{"compound": "Fr2TaCl6", "space_group": "Fm-3m", "system": "Br substituting for Cl, 1 in 24", "method": "OFR2", "density of states within about 0.4 eV of the Fermi energy [states/eV per atom]": 0.844}
{"compound": "TaMoN", "space_group": "P4/nmm", "system": "Pt substituting for Mo, 1 in 8", "method": "r2SCAN+SOC", "density of states within about 0.4 eV of the Fermi energy [states/eV per atom]": 0.341}